Simulation summary

[DFT-HSE06] Pt2Cu, (0001) film, about 13 Å thick, with Pd for the outermost Pt: computed bandgap energy = 0.0 eV
[r2SCAN+rVV10] ordered W0.375Mo0.625 (No. 229): average DOS within approximately ±0.4 eV of the Fermi level = 0.529 states/eV per atom
[DFT-r2SCAN] ordered Mg0.25Cd0.25Zn0.5Se (No. 121), silver incorporated on the magnesium sublattice, 1 in 5: unit-cell parameter a = 5.805 Å, cell parameter along the c axis = 11.89 Å, ⟨d_NN⟩ (dopant site, 4-fold coordination) = 2.603 Å, lattice volume change on a per-atom basis = 0.002 %
[DFT-r2SCAN] ordered MgZr0.5Ti0.5O3 (No. 14): cell volume per atom = 11 A^3/atom
[DFT-PBEsol] V2W (No. 227), neutral tungsten vacancy, 24-atom cell: average DOS within approximately ±0.4 eV of the Fermi level = 0.929 states/eV per atom
[r2SCAN+D3(BJ)] CdZn3SnO6 (No. 160), neutral oxygen vacancy (next to 1 Zn), 33-atom cell, from the pure elements: formation energy E_f = 3.2 eV
[DFT-HSE06] InCu3Au4Sn4 (No. 12), (100) slab, 13.2 Å film: average DOS within approximately ±0.2 eV of the Fermi level = 0.296 states/eV per atom
[DFT-PBEsol] K2NaCdF6 (No. 87), (100) slab, 6.0 Å film: surface energy per unit area = 0.3 J/m2
[DFT-r2SCAN] La2Ru2Cd (No. 71): cell volume per atom = 23 A^3/atom
[DFT-PBEsol] purple plague (AuAl2) (No. 225), sodium incorporated on the aluminum sublattice, 3.12% Na (remark: doubtful): average DOS within approximately ±0.4 eV of the Fermi level = 0.347 states/eV per atom
[MACE-MPA-0 (machine-learned potential)] HfGeN2O (No. 9): cell volume per atom = 17 A^3/atom
[DFT-PBEsol] TiRh4Zn2Al (No. 123), neutral aluminum-on-rhodium antisite defect, 32-atom cell: average DOS within approximately ±0.4 eV of the Fermi level = 0.289 states/eV per atom